* Hf3ZrO8 (I-42m), Co on Hf's site, site 4d at 0 0.5 0.25, in the growth that favours it most: r²SCAN with HSE06 band edges (remark: further charges may be stable) formation energy with the Fermi level at midgap 0.14 eV